Computed values

Formula; System; Method; Remark; ²⁷Al quadrupolar coupling constant [MHz]; Asymmetry of the EFG tensor
corundum (Al₂O₃); carbon–zinc defect pair (CO–ZnAl), charge 0, spin 1/2, about C1 symmetry, nucleus: Al with 6 O at 1.83 to 1.98 Å, 2.89 Å from the atom with the most spin; HSE06; "this charge is never the stable one; the sign means little, as η is near 1"; 3.70; 0.98